At the DFT-r2SCAN level, MoCo₂Ru (P4/mmm) shows a net magnetization of 0.00 μB/atom.
At the r2SCAN+U level, MgCr₂O(PO₄)₂ (Pnma) shows a net magnetization of 0.43 μB/atom.
According to DFT-r2SCAN, Y₄CoPd (C2/c) has a net magnetization of 0.00 μB/atom.
At the DFT-r2SCAN level, Hf₃Fe₂Au (P4/mmm) shows a net magnetization of 0.00 μB/atom.
According to DFT-r2SCAN, Zr₃Cu₂Al (P4/mmm) has a net magnetization of 0.00 μB/atom.
At the r2SCAN+U level, spinel MnRh₂O₄ shows a net magnetization of 0.00 μB/atom.
At the DFT-r2SCAN level, Rb₃Sr₃IrO₈ (R3̄m) shows a net magnetization of 0.13 μB/atom.
At the r2SCAN+U+rVV10 level, TlCoInCl₆ (C2) shows a net magnetization of 0.00 μB/atom.
At the DFT-r2SCAN level, TiPtIn2 (Cmcm) shows a net magnetization of 0.00 μB/atom.
According to r2SCAN+U+rVV10, Zn₂MnBr₆ (Ibam) has a net magnetization of 0.00 μB/atom.
According to DFT-r2SCAN, La₃Ni (Pnma) has a net magnetization of 0.00 μB/atom.
At the DFT-r2SCAN level, Zr2Co3Pt (R-3m) shows a net magnetization of 0.59 μB/atom.